Calculated properties

At the r2SCAN meta-GGA level, zinc beryllium selenide (Zn3BeSe4) (space group No. 215) shows a κ_lat along the a axis at room temperature from the phonon Boltzmann equation in r2SCAN of 15.96 W/m·K, a phonon thermal conductivity along b at room temperature from r²SCAN Boltzmann transport calculations of 15.96 W/m·K, a κ_L along c at room temperature (r2SCAN-BTE) of 15.96 W/m·K, a Λ at κ_cum/κ_L = 0.5 (r2SCAN phonon BTE, 300 K) of 124.2 nm, an isotropic average of the lattice thermal conductivity tensor at room temperature without isotopic disorder (phonon Boltzmann equation, r2SCAN meta-GGA) of 17.23 W/m·K and a four-phonon contribution to the total scattering rate of heat-carrying phonons at room temperature (BTE, r2SCAN) of 13.3 %.

At the r2SCAN meta-GGA level, bismuth manganese oxide (BiMn2O6) (space group No. 162) (remark: without scattering by electrons or spins; metallic, and in good metals electrons carry most of the heat; the lattice part leaves out scattering by electrons, so may be too high) shows a κ_lat along the a axis at room temperature from the phonon Boltzmann equation in r2SCAN of 9.93 W/m·K, a phonon thermal conductivity along b at room temperature from r²SCAN Boltzmann transport calculations of 9.93 W/m·K, a κ_L along c at room temperature (r2SCAN-BTE) of 6.46 W/m·K, an isotropic average of the lattice thermal conductivity tensor at room temperature without isotopic disorder (phonon Boltzmann equation, r2SCAN meta-GGA) of 8.78 W/m·K and a κ_L along the highest-κ direction at room temperature (r2SCAN, BTE) of 9.93 W/m·K.

At the r2SCAN meta-GGA level, CaZr(BO3)2 (space group No. 148) shows a κ_lat along the a axis at room temperature from the phonon Boltzmann equation in r2SCAN of 7.94 W/m·K, a phonon thermal conductivity along b at room temperature from r²SCAN Boltzmann transport calculations of 7.94 W/m·K, a κ_L along c at room temperature (r2SCAN-BTE) of 5.11 W/m·K, a Λ at κ_cum/κ_L = 0.5 (r2SCAN phonon BTE, 300 K) of 23.6 nm, an isotropic average of the lattice thermal conductivity tensor at room temperature without isotopic disorder (phonon Boltzmann equation, r2SCAN meta-GGA) of 7.14 W/m·K and a four-phonon contribution to the total scattering rate of heat-carrying phonons at room temperature (BTE, r2SCAN) of 5.3 %.

According to r2SCAN+rVV10, In2O(PO4) (space group No. 2) has a κ_lat along the a axis at room temperature from the phonon Boltzmann equation in r2SCAN of 4.29 W/m·K, a phonon thermal conductivity along b at room temperature from r²SCAN Boltzmann transport calculations of 4.96 W/m·K, a κ_L along c at room temperature (r2SCAN-BTE) of 3.63 W/m·K, a Λ at κ_cum/κ_L = 0.5 (r2SCAN phonon BTE, 300 K) of 39.7 nm, an isotropic average of the lattice thermal conductivity tensor at room temperature without isotopic disorder (phonon Boltzmann equation, r2SCAN meta-GGA) of 4.29 W/m·K and a four-phonon contribution to the total scattering rate of heat-carrying phonons at room temperature (BTE, r2SCAN) of 7.6 %.

According to r2SCAN+rVV10, Sr3As4 (space group Fdd2) has a κ_lat along the a axis at room temperature from the phonon Boltzmann equation in r2SCAN of 1.96 W/m·K, a phonon thermal conductivity along b at room temperature from r²SCAN Boltzmann transport calculations of 1.69 W/m·K, a κ_L along c at room temperature (r2SCAN-BTE) of 1.87 W/m·K, a Λ at κ_cum/κ_L = 0.5 (r2SCAN phonon BTE, 300 K) of 31.2 nm, an isotropic average of the lattice thermal conductivity tensor at room temperature without isotopic disorder (phonon Boltzmann equation, r2SCAN meta-GGA) of 1.84 W/m·K and a four-phonon contribution to the total scattering rate of heat-carrying phonons at room temperature (BTE, r2SCAN) of 4.5 %.

According to r2SCAN meta-GGA, hexagonal YGaO3 (space group No. 185) has a κ_lat along the a axis at room temperature from the phonon Boltzmann equation in r2SCAN of 9.53 W/m·K, a phonon thermal conductivity along b at room temperature from r²SCAN Boltzmann transport calculations of 9.53 W/m·K, a κ_L along c at room temperature (r2SCAN-BTE) of 14.66 W/m·K, a Λ at κ_cum/κ_L = 0.5 (r2SCAN phonon BTE, 300 K) of 101.9 nm, an isotropic average of the lattice thermal conductivity tensor at room temperature without isotopic disorder (phonon Boltzmann equation, r2SCAN meta-GGA) of 11.35 W/m·K and a four-phonon contribution to the total scattering rate of heat-carrying phonons at room temperature (BTE, r2SCAN) of 4.0 %.

According to r2SCAN meta-GGA, zirconium tin oxide (ZrSnO4) (space group No. 65) has a κ_lat along the a axis at room temperature from the phonon Boltzmann equation in r2SCAN of 24.21 W/m·K, a phonon thermal conductivity along b at room temperature from r²SCAN Boltzmann transport calculations of 25.84 W/m·K, a κ_L along c at room temperature (r2SCAN-BTE) of 39.20 W/m·K, a Λ at κ_cum/κ_L = 0.5 (r2SCAN phonon BTE, 300 K) of 63.1 nm, an isotropic average of the lattice thermal conductivity tensor at room temperature without isotopic disorder (phonon Boltzmann equation, r2SCAN meta-GGA) of 30.60 W/m·K and a four-phonon contribution to the total scattering rate of heat-carrying phonons at room temperature (BTE, r2SCAN) of 3.7 %.

According to r2SCAN+rVV10, potassium strontium vanadium oxide (KSrVO4) (space group No. 19) has a κ_lat along the a axis at room temperature from the phonon Boltzmann equation in r2SCAN of 1.92 W/m·K, a phonon thermal conductivity along b at room temperature from r²SCAN Boltzmann transport calculations of 1.60 W/m·K, a κ_L along c at room temperature (r2SCAN-BTE) of 1.61 W/m·K, a Λ at κ_cum/κ_L = 0.5 (r2SCAN phonon BTE, 300 K) of 10.6 nm, an isotropic average of the lattice thermal conductivity tensor at room temperature without isotopic disorder (phonon Boltzmann equation, r2SCAN meta-GGA) of 1.72 W/m·K and a four-phonon contribution to the total scattering rate of heat-carrying phonons at room temperature (BTE, r2SCAN) of 16.2 %.